Task: estimate the r2SCAN meta-GGA result for interstitial B at the coincidence interface of NiAl(110) with N-terminated wurtzite AlN(000-1) (one solute atom per 0.93 nm², matched at 8:11 surface cells, rotated by 12.4°, AlN strained by 3.7% and -2.7%) (remark: not checked against measurements; an idealized interface, with no sites tried inside the AlN; the fracture surfaces are metastable; the conductor would break within itself first; includes a transfer of charge that parted faces wouldn't have).
Answer: ΔE$_{FS}$ of an interstitial solute, bulk NiAl site to AlN fracture surface (negative if bound) -6.94 eV